formula	space group	system	method	remark	result
tetragonal Ir₂Sc₃Mg	P4/mmm	-	HSEsol+SOC	-	DOS near EF (about ±0.2 eV) 0.301 states/eV per atom
tetragonal PdRhBaSb₂ (100)	P4/nmm	t_film = 4.7 Å	DFT-r2SCAN	-	DOS near EF (about ±0.2 eV) 0.515 states/eV per atom
tetragonal In₂YBa (110)	P4/mmm	t_film = 5.5 Å	r2SCAN+SOC	-	DOS near EF (about ±0.2 eV) 0.801 states/eV per atom
SrY2Ni4Ga2	C2/m	(110) surface, 7.6 Å film	vdW-DF2	-	DOS near EF (about ±0.2 eV) 0.821 states/eV per atom
rhombohedral LaLuO₂ (112̄0)	R3̄m	t_film = 8.4 Å	DFT-r2SCAN	-	DOS near EF (about ±0.2 eV) 0.453 states/eV per atom
HfMoN2	Pnma	(100) surface, 13.6 Å film	HSE12s	-	DOS near EF (about ±0.2 eV) 0.247 states/eV per atom
Nb5Se4	I4/m	(110) surface, 13.9 Å film	HSE03	-	DOS near EF (about ±0.2 eV) 0.361 states/eV per atom
monoclinic Nb₆Ti₂Zr (110)	C2/m	t_film = 8.3 Å	HSE12s+SOC	-	DOS near EF (about ±0.2 eV) 0.963 states/eV per atom
Zr2Nb2C3	R-3m	(11-20) surface, 6.4 Å film	DFT-HSE06	-	DOS near EF (about ±0.2 eV) 0.502 states/eV per atom
Pt₃Co	-	film with its surfaces parallel to the (111) planes, around 11 angstroms thick, outermost cobalt swapped out for titanium	PBEsol+SOC	-	DOS near EF (about ±0.2 eV) 1.375 states/eV per atom; maximum local spin moment 1.973 Bohr magnetons; largest absolute orbital contribution to an atom's magnetic moment 0.091 Bohr magnetons
monoclinic Ag₅Pt₂ (100)	C2/m	t_film = 8.9 Å	DFT-r2SCAN	doubtful	DOS near EF (about ±0.2 eV) 0.271 states/eV per atom
tetragonal BiAu₃Mg₂ (110)	P4/mmm	t_film = 4.7 Å	r2SCAN+SOC	doubtful	DOS near EF (about ±0.2 eV) 0.398 states/eV per atom
rhombohedral Ga₄Ir₂Sc	R3̄m	-	DFT-r2SCAN	-	DOS near EF (about ±0.2 eV) 0.419 states/eV per atom
cubic MoW₂Nb	F4̄3m	-	DFT-r2SCAN	-	DOS near EF (about ±0.2 eV) 0.420 states/eV per atom; mean carrier speed at the Fermi energy 7.858 10⁵ m/s
rhombohedral ZrScN₂ (112̄0)	R3̄m	t_film = 9.6 Å	DFT-PBEsol	doubtful	DOS near EF (about ±0.2 eV) 0.409 states/eV per atom
hexagonal ZnAuHf₄N₂ (112̄0)	P6̄m2	t_film = 8.0 Å	r2SCAN+SOC	-	DOS near EF (about ±0.2 eV) 0.512 states/eV per atom
HfPdAgAl	F-43m	-	MS-PBEl	-	DOS near EF (about ±0.2 eV) 0.392 states/eV per atom; mean carrier speed at the Fermi energy 5.386 10⁵ m/s
rhombohedral Co₆Ti₇ (101̄1)	R3̄m	t_film = 8.3 Å	DFT-PBEsol	-	DOS near EF (about ±0.2 eV) 1.390 states/eV per atom
cubic V (001)	Pm3̄n	t_film = 8.9 Å	DFT-r2SCAN	-	DOS near EF (about ±0.2 eV) 1.397 states/eV per atom
monoclinic AlZr₂Si₂ (010)	C2/c	t_film = 7.8 Å	rMS-RPBEl	-	DOS near EF (about ±0.2 eV) 0.490 states/eV per atom
tetragonal AuTaHf₂ (110)	P4/mmm	t_film = 11.8 Å	DFT-PBEsol	-	DOS near EF (about ±0.2 eV) 1.074 states/eV per atom
monoclinic VMoSe₂Te₂	Pm	2D sheet, 1 monolayer	rVV10	-	DOS near EF (about ±0.2 eV) 0.603 states/eV per atom; spin polarisation of the electronic states near the Fermi level -24.33 %; maximum local spin moment 0.712 Bohr magnetons
tetragonal RhTa (101)	P4/mmm	t_film = 9.1 Å	DFT-r2SCAN	doubtful: the cells may differ in a second way, such as a distortion that only some of them made, so their differences needn't come from the stated change	DOS near EF (about ±0.2 eV) 0.832 states/eV per atom
cubic MnWTa₂	Fm3̄m	-	DFT-r2SCAN	-	DOS near EF (about ±0.2 eV) 0.656 states/eV per atom; mean carrier speed at the Fermi energy 4.671 10⁵ m/s
trigonal BaSi2	P-3m1	(10-11) surface, 11.6 Å film	DFT-HSE06	-	DOS near EF (about ±0.2 eV) 0.309 states/eV per atom
trigonal Sn₄CuAu₂Co (112̄0)	P3m1	t_film = 10.3 Å	DFT-PBEsol	-	DOS near EF (about ±0.2 eV) 0.619 states/eV per atom
tetragonal AlPd₂Pt	I4/mcm	-	DFT-PBEsol	-	DOS near EF (about ±0.2 eV) 0.550 states/eV per atom; modulus of rigidity (Hill average) 63.93 GPa; Young's modulus (Voigt–Reuss–Hill average) 174.0 GPa; stiffness matrix element C11 330.9 GPa; stiffness matrix element C12 114.5 GPa; stiffness matrix element C13 175.1 GPa
monoclinic Ag₃AuBa₃ (001)	C2/m	t_film = 15.9 Å	DFT-r2SCAN	-	DOS near EF (about ±0.2 eV) 0.577 states/eV per atom
MgTiCuIn	P4mm	(110) surface, 10.7 Å film	DFT-PBEsol	-	DOS near EF (about ±0.2 eV) 0.958 states/eV per atom
V5Si	Cmmm	(100) surface, 8.1 Å film	MVS	-	DOS near EF (about ±0.2 eV) 0.835 states/eV per atom
monoclinic MoAs₂	C2/m	-	OFR2	-	DOS near EF (about ±0.2 eV) 0.358 states/eV per atom
Ti4SnN2O	P-6m2	-	DFT-HSE06	-	DOS near EF (about ±0.2 eV) 0.413 states/eV per atom